r2SCAN run on AuSn (R-3m) (remark: doubtful) finished: shortest Au–X distance (X any atom) = 2.853 Å